Calculated properties

1. cesium rubidium selenide Cs$_3$RbSe$_2$ (No. 115), P = 0.5 GPa: DFT-LDA (remark: without LO-TO splitting) top zone-centre optical mode 117 cm^-1
2. Ti-Pt compound Ti$_3$Pt$_4$ (No. 139), uniaxially strained by +1.6% along [100]: PET-MAD-S 1.6 (machine-learned potential) (remark: without LO-TO splitting) top zone-centre optical mode 248 cm^-1